formula  system  theory  remark  result
amorphous SiO2 surface with an OH density of 4.1 nm⁻²  reaction O-H* + (O)2GaEt* → (O)3Ga* + C2H6 (later ligand exchange; following O-H* + GaEt3 → O-GaEt2* + C2H6 and then O-H* + O-GaEt2* → (O)2GaEt* + C2H6; the grafted Ga is bonded to two O of the surface), 1.45 nm² cell  transition-state theory on ωB97M-V//r2SCAN+rVV10 with a CCSD(T) cluster correction  r2SCAN+rVV10 missed its lab check on barriers; may be largely strain; one patch of a glass that a learned potential made  log k (base 10, s⁻¹), 100 °C -13.5; log k (base 10, s⁻¹), 200 °C -8.0; log k (base 10, s⁻¹), 300 °C -4.5; log k (base 10, s⁻¹), 400 °C -2.0
mono-H-terminated Si(100)-(2×1) (one H bonded to each dimer atom)  etch step (*O)(*Si)(*SiH)SiF + HF(g) + H2O(g) → (*O)(*Si)SiF2 + *SiH2 + H2O(g) (HF breaking the Si-Si dimer bond, with H2O as the proton's relay; O inserted in one of its back bonds), 1.18 nm² cell  transition-state theory on ωB97M-V//r2SCAN+rVV10 with a CCSD(T) cluster correction  r2SCAN+rVV10 missed its lab check on barriers  log10 k_ads→TS (s⁻¹) at 25 °C, adsorbed state as reactant -10.7; log10 k_ads→TS (s⁻¹) at 250 °C, adsorbed state as reactant -1.4; log10 k_ads→TS (s⁻¹) at 600 °C, adsorbed state as reactant 3.4
otherwise clean Si(001)-2×1  reaction SiH2Cl* → SiH2* + Cl* (decomposition of an adsorbed fragment; the group's Cl moves to a surface Si atom that is three or more bonds from its site, and its Si atom bonds to a surface Si atom that is two bonds from its site) at the two atoms of one dimer (Ge-SiH2Cl and Ge-Cl), 2.36 nm² cell  transition-state theory on RPBE//r2SCAN+rVV10  r2SCAN+rVV10 missed its lab check on barriers; a state with two lone dangling bonds may have a lower, spin-polarized form  log k (base 10, s⁻¹), 400 °C 5.8; log k (base 10, s⁻¹), 600 °C 7.2; log k (base 10, s⁻¹), 800 °C 8.1; log k (base 10, s⁻¹), 1000 °C 8.7